First-principles data

Formula & Symmetry & System & Method & Result \\
\hline
rhombohedral Co$_{3}$Ge$_{2}$Se$_{2}$ & R-3m & -1.2% [0001] uniaxial strain & GGA-PBEsol & near-Fermi-level density of states (DOS, window half-width ≈ 0.2 eV) 0.659 states/eV per atom; elastic strain energy 1.208 meV/atom; σ (uniaxial, tension positive) -2.315 GPa \\
AuAg3In4 & P3m1 & +2.4% uniaxial strain along [0001] & CHGNet 0.3.0 (machine-learned potential) & mean atomic volume 22.4 Å³ per atom \\